First-principles data

| Crystal | Space group | Case | Functional | Result |
|---|---|---|---|---|
| CaYPt2 | Fm-3m | Ir substituting for Pt, 1 in 16 | r2SCAN+SOC | density of states within about 0.4 eV of the Fermi energy 0.412 states/eV per atom |
| (110) CaBi₂O₄ surface | Fdd2 | film thickness 8.2 Å | BEEF-vdW | ionization potential 4.2 eV |